crystal & case & method & remark & result \\
\hline
amorphous Si$_3$N$_4$ film surface with NH$_2$ and NH site densities of 4.3 and 4.3 nm⁻², respectively & reaction Mo(CO)6 → MoC6O6(NH2)* (in which the surface's Si-N bond parts, with what it took from the surface in brackets) at a full inhibitor layer of hexafluoroacetylacetone (enol) (bound by Hhfac + NH2* → C5HO2F6* + NH3; 1.7 per nm²), less one molecule per cell,, 1.16 nm² cell & HSE06-D3(BJ)//r2SCAN+rVV10 & not checked against measurements; its edge-sharing tetrahedra may be unusually reactive; one patch of a glass that a learned potential made; the slab has a lower form & ΔE‡ relative to the separated reactants 0.70 eV; activation energy from the adsorbed state 1.43 eV; transition-state energy difference between the inhibited and uninhibited surfaces (inhibited − uninhibited, each at its best site) -0.18 eV; E(adsorbed products) − E(separated reactants) -0.68 eV \\
amorphous HfO$_2$ with 6.7 OH/nm² & reaction [C6H5S]* + HfCp(NMe2)3 → NMe2* + [C6H5S]Hf(C5H5)(NMe2)2 (HfCp(NMe2)3 = (cyclopentadienyl)tris(dimethylamido)hafnium) at a full inhibitor layer of benzenethiol (bound by PhSH + OH* → C6H5S* + H2O; 4.2 per nm²), less one molecule per cell,, 1.19 nm² cell & HSE06-D3(BJ)//r2SCAN+rVV10 & not checked against measurements; from a constrained structure, not a true saddle; one patch of a glass that a learned potential made & ΔE‡ relative to the separated reactants 0.71 eV; activation energy from the adsorbed state 1.67 eV \\
clean (110) facet of W & reaction HfCl4 → HfCl3* + Cl* at a full inhibitor layer of benzotriazole (bound by benzotriazole → C6H5N3*; 2.0 per nm²), 1.48 nm² cell & r2SCAN+rVV10 & not checked against measurements & ΔE‡ relative to the separated reactants -1.17 eV; activation energy from the adsorbed state 0.26 eV; transition-state energy difference between the inhibited and uninhibited surfaces (inhibited − uninhibited, each at its best site) 1.85 eV; E(adsorbed products) − E(separated reactants) -1.96 eV \\
amorphous SiO$_2$ with 4.1 OH/nm² & reaction O-H* + Ru(tmm)(CO)3 → O-Ru(CO)3(tmm·H)* (Ru(tmm)(CO)3 = tricarbonyl(trimethylenemethane)ruthenium) at a full inhibitor layer of acetic acid (bound by AcOH + OH* → C2H3O2* + H2O; 3.4 per nm²), less one molecule per cell,, 1.45 nm² cell & r2SCAN+rVV10 & not checked against measurements; one patch of a glass that a learned potential made; the slab has a lower form & ΔE‡ relative to the separated reactants 0.79 eV; activation energy from the adsorbed state 1.44 eV; transition-state energy difference between the inhibited and uninhibited surfaces (inhibited − uninhibited, each at its best site) 0.63 eV; E(adsorbed products) − E(separated reactants) -0.44 eV \\
bare Ru(0001) & reaction Ru(chd)(CO)3 → Ru(chd)(CO)2* + CO* (Ru(chd)(CO)3 = tricarbonyl(1,3-cyclohexadiene)ruthenium) at a full inhibitor layer of acetic acid (bound by AcOH → C2H3O2* + ½ H2; 7.6 per nm²), 1.57 nm² cell & rev-vdW-DF2//r2SCAN+rVV10 & not checked against measurements; a surface atom is drawn up, over an unknown barrier; the inhibitors move aside, over an unknown barrier; the top may be a constrained point on the way into the layer & ΔE‡ relative to the separated reactants 3.75 eV; transition-state energy difference between the inhibited and uninhibited surfaces (inhibited − uninhibited, each at its best site) 7.18 eV \\
amorphous Al$_2$O$_3$ with 7.2 OH/nm² & reaction O-H* + Hf(NMe2)4 → O-Hf(NMe2)3* + HNMe2 (Hf(NMe2)4 = tetrakis(dimethylamido)hafnium) at a full inhibitor layer of (dimethylamino)trimethylsilane (bound by SiMe3(NMe2) + H* → SiC3H9* + C2H7N; 2.7 per nm²), less one molecule per cell,, 1.11 nm² cell & HSE06-D3(BJ)//r2SCAN+rVV10 & not checked against measurements; one patch of a glass that a learned potential made; the slab has a lower form & ΔE‡ relative to the separated reactants -0.77 eV; activation energy from the adsorbed state 0.37 eV; E(adsorbed products) − E(separated reactants) -1.45 eV; reaction energy from the separated reactants to the separated products -1.54 eV \\